First-principles data

amorphous In-Ga mixed oxide with a molar In-to-Ga ratio of 3:1, O atom (bonded to 2 In and 1 Ga; to 3 In and 1 Ga without the defect; 2.02 Å from the defect) at interstitial H (charge -1; as a hydroxyl; nearest metals In at 2.5 Å, In at 2.7 Å, In at 2.7 Å, In at 2.7 Å and In at 2.8 Å)
functional: r²SCAN
remark: not checked against measurements; a learned potential made the glass; it may ionize in a larger cell; metals trap two of the electrons, and in HSE06 such forms are almost never as stable as charge +1; without the cell's charged background, about 0.2 eV higher per unit of positive charge; with the core hole its sign may differ
initial-state chemical shift of the O 1s binding energy from its mean in the defect-free film: 0.02 eV
initial-state contribution to the O 1s binding energy shift, referenced to the same atom with no defect present: -0.21 eV

gaseous Hf(NMe2)2(OMe), name: bis(dimethylamido)(methoxo)hafnium
functional: PBE0-D3(BJ)//ωB97X-D3(BJ)
remark: not checked against measurements
vertical IP: 5.72 eV
adiabatic ionisation potential (AIP): 5.47 eV
vertical EA: 0.08 eV
AEA: 0.13 eV
VDE (anion): 0.28 eV

BH-covered Pt(111), slab cell with a surface area of 1.29 nm²
functional: r2SCAN+rVV10//rev-vdW-DF2
average formation energy per adsorbed species at 14.8 per square nanometre, relative to BH3 and H2 in the gas phase: -1.84 eV

bond scission of adsorbed COOH that gives CO2* and H* on ruthenium (10-11)
functional: harmonic transition-state theory on RPBE//rev-vdW-DF2
log10(kf/s⁻¹) at 200 °C: 6.9
log10(kf/s⁻¹) at 300 °C: 8.0
log10(kf/s⁻¹) at 400 °C: 8.9
log10 of the reverse rate coefficient in s⁻¹ per surface site at 300 °C, for unit coverages of the reacting species: 5.6

gas-phase dissociation SnMe2 → SnMe + CH3
functional: CCSD(T)//ωB97X-D3(BJ)
remark: not checked against measurements
bond cleavage energy at 0 K: 2.36 eV

a 4-atom Ti cluster on W(110), lowest flat-lying form
functional: r2SCAN+rVV10
min. d(Ti–Ti), intracluster: 2.83 Å
nearest-neighbor distance to a surface W atom: 2.58 Å
Σq_Bader over the cluster atoms: 2.70 e
cluster-projected net spin moment, Hirshfeld scheme: 0.0 μ_B
cluster–substrate binding energy excluding the relaxation of the detached cluster (positive = bound): 16.00 eV

amorphous In-Ga-Zn oxide (In:Ga:Zn = 3:1:1), O atom (neighbours Ga at 1.86 Å (which has 4 O), In at 2.12 Å (5 O), In at 2.37 Å (6 O); 2.2 Å from the defect) at an O vacancy (charge +2; the missing O was bonded to 2 In and 1 Ga; nearest metals Ga at 1.9 Å, In at 2.2 Å, In at 2.2 Å, In at 3.4 Å and In at 3.8 Å)
functional: r2SCAN with half a core hole
remark: such values missed their lab check; a learned potential made the glass; includes a lasting rearrangement of the glass
shift in the O K-edge absorption threshold with respect to the same atom without the defect: 0.33 eV
change in oxygen K-edge X-ray absorption centroid energy from that of the same atom without the defect: 0.19 eV

gaseous MoO2(OMe)2, name: dimethoxodioxomolybdenum
functional: PBE0-D3(BJ)//ωB97X-D3(BJ)
remark: not checked against measurements
vertical IP: 10.52 eV
adiabatic ionisation potential (AIP): 10.03 eV
vertical EA: 0.11 eV
AEA: 1.31 eV
VDE (anion): 2.25 eV